crystal; case; theory; distance from the Cr atom to its nearest neighbour, O (charge 0) [Å]; displacement of the Cr atom from the lattice site (charge 0) [Å]; distance from the Cr atom to its nearest neighbour, O (charge -1) [Å]; displacement of the Cr atom from the lattice site (charge -1) [Å]; distance from the Cr atom to its nearest neighbour, O (charge -2) [Å]; displacement of the Cr atom from the lattice site (charge -2) [Å]
trigonal yttrium oxide fluoride; Cr_Y; HSE06 hybrid DFT; 1.88; 0.45; 1.97; 0.75; 1.97; 0.92